Computed values

| compound | space group | case | functional | electronic DOS in a window of about ±0.2 eV centered on the Fermi energy [states/eV per atom] | strain energy E_s [meV/atom] | stress along the uniaxial loading direction (positive for tension) [GPa] |
|---|---|---|---|---|---|---|
| Ba₆FIn₂N | Fm3̄m, #225 | -2.4% axial strain in the [001] direction | GGA-PBEsol | 0.890 | 2.155 | -0.919 |